Simulation summary

- trigonal Au$_{7}$Ni$_{2}$ [P$\bar{3}$1m, No. 162], -1.5% uniaxial strain along [1-100]: r2SCAN meta-GGA mean lateral strain ε$_{lat}$ 0.628 %